Calculated properties

DFT-PBEsol run on MnCoSn2 [P2/m] finished: net moment = 0.7 μB per atom